wurtzite GaN [P63mc], Cd on Ga's site next to interstitial F, charge -1, spin 1/2, about C1 symmetry, nucleus: Ga with 4 N at 1.94 to 1.96 Å, 1.96 Å from the atom with the most spin / HSE (remark: the isotropic part lacks core polarization) / principal ⁶⁹Ga hyperfine value (smallest in size) -85.8 MHz / principal ⁶⁹Ga hyperfine value (middle in size) -86.8 MHz / principal ⁶⁹Ga hyperfine value (largest in size) -92.0 MHz
β-Ga2O3, magnesium–zinc complex (Mg_Ga–Zn_Ga), charge -1, spin 1/2, on the Ga site with 4 O at a mean 1.84 Å and the Ga site with 6 O at a mean 2.00 Å, about C1 symmetry, nucleus: Ga with 4 O at 1.83 to 1.86 Å, 3.3 Å from the atom with the most spin / HSE (remark: the isotropic part lacks core polarization) / principal ⁶⁹Ga hyperfine value (smallest in size) -14.4 MHz / principal ⁶⁹Ga hyperfine value (middle in size) -15.8 MHz / principal ⁶⁹Ga hyperfine value (largest in size) -16.0 MHz
GaP, magnesium–vacancy complex (Mg_Ga–v_P), charge -1, spin 1/2, about Cs symmetry, nucleus: Ga with 3 P at 2.38 to 2.41 Å, with the most spin / HSE (remark: the isotropic part lacks core polarization) / principal ⁶⁹Ga hyperfine value (smallest in size) 1760 MHz / principal ⁶⁹Ga hyperfine value (middle in size) 1765 MHz / principal ⁶⁹Ga hyperfine value (largest in size) 1981 MHz
GaAs, arsenic–gallium complex (As_Ga–Ga_As), charge -1, spin 1/2, about C3v symmetry, nucleus: Ga with 4 As at 2.45 to 2.46 Å, 9.32 Å from the atom with the most spin / HSE (remark: this charge is never the stable one; rough, as it's sensitive to the k-mesh; the isotropic part lacks core polarization) / principal ⁶⁹Ga hyperfine value (smallest in size) 12.4 MHz / principal ⁶⁹Ga hyperfine value (middle in size) 12.4 MHz / principal ⁶⁹Ga hyperfine value (largest in size) 12.8 MHz
alpha-quartz SiO2 [P3221], Ga on Si's site next to interstitial K, charge +1, spin 1/2, about C1 symmetry, nucleus: Ga with 4 O at 1.75 to 1.93 Å, part of the defect, 1.93 Å from the atom with the most spin / HSE (remark: HSE06, which gave the structure, may spread the hole too far; the isotropic part lacks core polarization) / principal ⁶⁹Ga hyperfine value (smallest in size) -75.3 MHz / principal ⁶⁹Ga hyperfine value (middle in size) -77.2 MHz / principal ⁶⁹Ga hyperfine value (largest in size) -81.2 MHz